Compound & Space group & Theory & Result & observed \\
\hline
Y$_2$OTe$_2$ & P$\bar{6}$m2 & MACE-MPA-0 (machine-learned potential) & Hill shear modulus 6.22 GPa; E$_{VRH}$ 17.92 GPa; stiffness matrix element C11 60.97 GPa; stiffness matrix element C12 59.61 GPa; stiffness matrix element C13 21.89 GPa; stiffness matrix element C33 124.1 GPa & - \\
ZrW & Cmmm & PET-OMat-S (machine-learned potential) & Hill shear modulus 23.94 GPa; E$_{VRH}$ 68.33 GPa; ν$_{VRH}$ 0.427; isotropic aggregate V$_P$ 3.919 km/s; polycrystalline shear wave velocity 1.397 km/s; θ$_D$^el 178.3 K & - \\
cuprous aluminate (CuAlO$_2$) & P3m1 & MACE-MPA-0 (machine-learned potential) & Hill shear modulus 35.99 GPa; E$_{VRH}$ 95.57 GPa; stiffness matrix element C11 192.4 GPa; stiffness matrix element C12 94.47 GPa; stiffness matrix element C13 53.66 GPa; stiffness matrix element C33 103.9 GPa & - \\
alpha-silicon nitride & - & DFT (PBEsol) & Hill shear modulus 130.4 GPa; E$_{VRH}$ 328.4 GPa; stiffness matrix element C11 403.3 GPa; stiffness matrix element C12 144.4 GPa; stiffness matrix element C13 127.2 GPa & Young's modulus = 310 GPa (α, ceramic); Si3N4 (P63/m): shear modulus = 121 GPa (ceramic, hot-pressed NC-132, with sintering additive, uncorroded) \\